First-principles data

[PET-MAD-S 1.6 (machine-learned potential)] tetragonal Al₂Ga₂B₃As₇ [I4̄m2, No. 119]: lowest optical phonon frequency at Γ (imaginary shown as negative) = 60.41 1/cm